Formula  Symmetry  Case  Method  Remark  Result
amorphous SiO2 surface at a coverage of 4.1 OH per nm²  -  O atom (in a molecule with no bond to the surface; bonded to C; accepting 2 H bonds from O) of intact adsorbed HCHO, coverage = 0.69/nm2  r2SCAN+rVV10  one small patch, and a learned potential made the glass; the surface is metastable, as it has a lower form; at best metastable, as a reacted form is lower  bond length O-C 1.21 Å; shortest hydrogen-bond length from H to its acceptor (accepted from O) 1.84 Å; height above the adsorbate-free surface's top heavy atom -0.5 Å
SiCl4* → SiCl3* + Cl* step on Si-terminated NiSi2(111) at a PF3 precoverage of 1.7 nm⁻²  -  A = 1.15 nm²  optB88-vdW//rev-vdW-DF2  the same calculation in rev-vdW-DF2 missed its lab check on clean surfaces' barriers; any barrier to entering the layer is left out; only an estimate, as no saddle converged  energy of the transition state relative to the gas-phase reactant -0.16 eV
bixbyite indium(III) oxide  Ia-3, no. 206  Rh-on-In substitution (Rh(In)), charge +1, spin 1/2, on the In site with 6 O at a mean 2.18 Å, about Ci symmetry, nucleus: O with 4 In at 2.11 to 2.24 Å, 4.06 Å from the atom with the most spin, mean of 2 alike  r2SCAN on HSE06 geometries  in a test radical the isotropic part was over 25% off the all-electron value  isotropic ¹⁷O hyperfine coupling a -5.32 MHz; axial ¹⁷O hyperfine coupling b (A∥ = a + 2b) -3.12 MHz
bare θ-TaN(0001), ending in Ta  -  O atom (bonded to 3 Ta of the surface; one of 4 alike) of reacted RuO4 (split into Ru (on Ta) and 4 × O (on Ta)), coverage = 1.12/nm2  r2SCAN+rVV10  the surface is metastable, as it has a lower form; other products may be lower  shortest bond length O-Ta (to the surface) 2.03 Å; longest bond length O-Ta (to the surface) 2.06 Å; height above the adsorbate-free surface's top heavy atom 1.2 Å